DFT results

Crystal & Symmetry & Case & Functional & Calculated band gap [eV] \\
\hline
ordered Zr0.25Ti0.75O2 & #8 & -3% (100) biaxial strain & vdW-DF-cx+U & 3.5 \\
Li3As & #194 & in the unit cell of Li3Sb & GW (G0W0 from PBEsol) & 1.4 \\